Calculated properties

Task: estimate the ωB97X-D3(BJ) result for gaseous MoO2Cl2(py)⁺ (doublet, rearranged, cation of: dichlorodioxo(pyridine)molybdenum).
Answer: shortest d(Mo–O) 1.635 Å, shortest d(Mo–Cl) 2.219 Å and Mo–N interatomic distance 2.923 Å

Task: estimate the ωB97X-D3(BJ) result for gaseous MoO2(OH)2⁻ (doublet, anion of: dihydroxodioxomolybdenum).
Answer: minimum center–ligand bond length r(Mo–O) 1.718 Å, longest Mo(center)–O(ligand) distance 1.987 Å, narrowest O–Mo–O angle 84 ° and maximum O-Mo-O angle 116 °